Computed values

- Ag substituting for Al at the Σ3 (111)[1-10] symmetric tilt grain boundary in RhAl with the CsCl structure, one solute per 0.61 nm² of boundary area: RPBE (remark: not checked against measurements) min E$_{seg}$ vs. substitutional solute in bulk RhAl (E$_{seg}$ < 0: segregation favored) -0.44 eV